- P-doped TiGe2(010)/Ge(001) interface (P on Ge site), 1.24×10¹⁴ per cm²: HSE06 (remark: an idealized interface; the same calculation in r2SCAN failed its lab check) Schottky barrier height for electrons 0.57 eV, hole barrier height 0.18 eV
- Bi2SiO5 (110)/GdScO3 (100): r2SCAN+rVV10 with HSE06 band edges (remark: 4f levels left out) VBO (Bi2SiO5 relative to GdScO3) 0.31 eV
- Pd(001) on RuO2(101) (rutile structure): r2SCAN+rVV10 interfacial cleavage energy 2.30 J/m^2, interfacial work of adhesion (bounded above by 2γ of the metal) 2.30 J/m^2, equilibrium contact angle 84 °, equilibrium interfacial distance d0 1.69 Å
- interface of Ge with AlAs0.5P0.5, pseudomorphic on Ge(110): HSE06 + spin-orbit coupling VBO (Ge relative to AlAs0.5P0.5) 1.430 eV, calculated band gap of Ge 0.716 eV, calculated band gap of AlAs0.5P0.5 2.000 eV
- TiN(001)/Si(001) junction with Pt replacing Ti at the interface, 1.35×10¹⁴ per cm²: HSE06 (remark: a coarse k-mesh; an idealized interface; the same calculation in r2SCAN failed its lab check) change in n-type Schottky barrier height (doped − undoped) 0.16 eV
- a-ZrO2/crystalline Mo3YC4 interface: r2SCAN (remark: a learned potential made the glass; this method failed its lab check) EWF 3.655 eV
- Sc5Ge3 (0001)/Ba2NF (0001): r2SCAN+rVV10 (remark: this method failed a lab check: work of separation) work of separation (WoS) 1.30 J/m^2
- interface of Ba0.5Pb0.5TiO3 with SrSnO3, pseudomorphic on SrSnO3(001): a dielectric-dependent hybrid + spin-orbit coupling (remark: this method failed a lab check: barrier for electrons) CBO (SrSnO3 relative to Ba0.5Pb0.5TiO3) 0.226 eV